Simulation summary

GeHf₄O₁₆SiSn₂ in P-4m2 by PBE (remark: doubtful: it includes the strain energy of another functional's geometry) -> energy relative to the composition-weighted average of Hf₂SnSiO₈ and Hf₂SnGeO₈ in their I-4m2 forms 1.162 meV atom⁻¹